Calculated properties

ωB97X-D3(BJ) run on reactant adduct in the vapor-phase protolysis step AlH(CH3)2 + CH3CH2OH → Al(CH3CH2O)(CH3)2 + H2, multiplicity = 1 finished: entropy relative to the separated reactants at 298 K and 1 bar = -167.0 J/(mol K), total Hirshfeld charge of the reactant 1 fragment = -0.31 e
ωB97X-D3(BJ) run on reactant complex for gas-phase oxidative addition of CH3CH2I to RuCl2(CO)2 to give Ru(C2H5)Cl2I(CO)2, multiplicity = 1 finished: entropy relative to the separated reactants at 298 K and 1 bar = -168.6 J/(mol K), total Hirshfeld charge of the reactant 1 fragment = -0.26 e
ωB97X-D3(BJ) run on the reactant complex of the gas-phase protolysis ScCl3 + CH3CH2OH → Sc(CH3CH2O)Cl2 + HCl, singlet finished: entropy relative to the separated reactants at 298 K and 1 bar = -148.2 J/(mol K), total Hirshfeld charge of the reactant 1 fragment = -0.33 e
ωB97X-D3(BJ) run on intermediate of the gas-phase protolysis Rh(hfac)(CO)2 + N2H4 → Rh(NH2NH)(CO)2 + Hhfac, singlet, whose only reacting bonds are the old H-N and the new Rh-N; Hhfac: hexafluoroacetylacetone (enol), hfac: hexafluoroacetylacetonate finished: entropy relative to the separated reactants at 298 K and 1 bar = -146.1 J/(mol K), total Hirshfeld charge of the reactant 1 fragment = -0.35 e